* Pb₃Yb, (111) surface slab, approx. thickness 8 Å, In instead of the outermost Pb: HSE06 computed band gap 0.00 eV
* Cs2TeCl4Br2 in I4/mmm, (101) surface, 12.2 Å film: GW (G₀W₀@PBEsol) computed band gap 4.59 eV
* AuSb₅Sn₄ in Fmmm: r2SCAN computed band gap 0.00 eV
* Nb2Ru in I4/mmm: PBEsol computed band gap 0.00 eV